DFT results

- IrCo3Si2 in Pmc21, #26, neutral Co_{Ir} center, 24-atom cell: LDA density of electronic states g(E) within roughly 0.4 eV on either side of the Fermi level 1.034 states/eV per atom, spin polarisation in the vicinity of the Fermi level -10.55 %, net magnetic moment of the simulation cell (spin only) 3.942 μ_B, max. atomic spin moment m_s 0.492 μ_B
- TiMo3S5Se3 in Cm, #8: HSE06+D3(BJ) density of electronic states g(E) within roughly 0.4 eV on either side of the Fermi level 0.178 states/eV per atom
- Ta6Ru5Rh in C2/m: MS1 density of electronic states g(E) within roughly 0.4 eV on either side of the Fermi level 0.609 states/eV per atom
- Y2Au4ZnGa3 in C222, #21: optPBE-vdW density of electronic states g(E) within roughly 0.4 eV on either side of the Fermi level 0.484 states/eV per atom
- LaScPd2 in P4/mmm, #123, neutral La_{Pd} center, 32-atom cell: PBEsol density of electronic states g(E) within roughly 0.4 eV on either side of the Fermi level 0.872 states/eV per atom
- TiNiSi4 in C2/m, #12: r2SCAN density of electronic states g(E) within roughly 0.4 eV on either side of the Fermi level 0.298 states/eV per atom
- L12 Ni3Fe, Ta_{Fe} center, 1 in 8: r2SCAN density of electronic states g(E) within roughly 0.4 eV on either side of the Fermi level 0.592 states/eV per atom, spin polarisation in the vicinity of the Fermi level -54.18 %, net magnetic moment of the simulation cell (spin only) 37.76 μ_B, max. atomic spin moment m_s 3.309 μ_B
- Mg8AuAl2 in Immm, neutral Au vacancy, 44-atom cell: HISS density of electronic states g(E) within roughly 0.4 eV on either side of the Fermi level 0.299 states/eV per atom
- Ti3MoFe2 in P4/mmm, #123: PBEsol density of electronic states g(E) within roughly 0.4 eV on either side of the Fermi level 0.719 states/eV per atom
- MgTaPd6 in P4/mmm: TM density of electronic states g(E) within roughly 0.4 eV on either side of the Fermi level 0.541 states/eV per atom
- Sr3CaZn2 in P4/mmm, neutral Sr vacancy (14-fold site), 24-atom cell: r2SCAN+SOC density of electronic states g(E) within roughly 0.4 eV on either side of the Fermi level 0.881 states/eV per atom
- Ti5TaC5 in P-1, #2, neutral V_{C} center (site 2 of 3), 33-atom cell: r2SCAN (remark: doubtful: the average over energy may be far from the value at the Fermi level itself, and can even change the other way) density of electronic states g(E) within roughly 0.4 eV on either side of the Fermi level 0.390 states/eV per atom
- KU2Se6 in Immm, #71, Ta_{U} center, 25% Ta: PBEsol density of electronic states g(E) within roughly 0.4 eV on either side of the Fermi level 1.081 states/eV per atom, spin polarisation in the vicinity of the Fermi level 80.04 %, net magnetic moment of the simulation cell (spin only) 6.444 μ_B, max. atomic spin moment m_s 1.839 μ_B
- Ru2Co5Ni3 in P3m1, #156, Fe_{Co} center (next to 9 Co and 3 Ru), 20% Fe: HSE06 density of electronic states g(E) within roughly 0.4 eV on either side of the Fermi level 0.530 states/eV per atom, spin polarisation in the vicinity of the Fermi level -41.94 %, max. atomic spin moment m_s 3.322 μ_B
- CaAu2GaAl in P4/nmm, #129: rMS-RPBEl density of electronic states g(E) within roughly 0.4 eV on either side of the Fermi level 0.400 states/eV per atom
- Y2Ru3CoSi4 in P-4m2, #115, Ir_{Co} center, 1 in 4: HISS density of electronic states g(E) within roughly 0.4 eV on either side of the Fermi level 0.290 states/eV per atom